formula	system	method	remark	C 1s core-level shift (CLS) referenced to C with 3 H and one In as bonded neighbors in the free TMIn molecule [eV]
a-SiO2 functionalized with OH at 4.1 groups/nm²	C atom (in CH3In; bonded to 3 H and In) of the adsorbed product of the step O-H* + O-InMe2* → (O)2InMe* + CH4 (earlier: InMe3 binds at O-H and loses Me as CH4), areal coverage of 0.69 per square nanometer	PBEsol ΔSCF on r2SCAN+rVV10 geometries	not checked against measurements; one small patch, and a learned potential made the glass; the surface is metastable, as it has a lower form; the product may have lower forms	1.11